Calculated properties

With r2SCAN meta-GGA, we obtain for tetragonal Ce$_{2}$PdRh$_{5}$B$_{2}$ in I4/mmm, #139 a net magnetic moment of 0.10 μB/atom.

Calculations on monoclinic C$_{2}$CuN$_{2}$Se$_{2}$ in C2/m, #12 (at a pressure of 1 GPa) with rVV10 yield a volume of 17.5 Å³/atom.

Calculations on Pb2Ca2Sb2Se in I4/mmm with HSE06 hybrid DFT yield a volume of 34.0 Å³/atom.

With HSE06 hybrid DFT, we obtain for tetragonal ZrTiPd$_{2}$Cu$_{2}$Al$_{2}$ in P$\bar{4}$m2, #115 (uniaxial ε_[001] = +2.25%, ε$_{⊥}$ = 0) a computed band gap of 0.00 eV.